Task: estimate the rev-vdW-DF2 result for the reaction CH3C(CH2)CH2* + O* → tmm* + OH* on Mo(111) (tmm: trimethylenemethane) (remark: not checked against measurements).
Answer: surface reaction energy ΔE, each adsorbate in its own cell 0.19 eV

Q: What does DD-RSH-CAM give for silicon substituting for antimony (Si_Sb) in orthorhombic Sb2Se3 (at the 4c position, 5 × Se at ⟨d⟩ = 2.84 Å) (remark: this method missed its lab check)?
A: The lowest stable charge state is -1 e.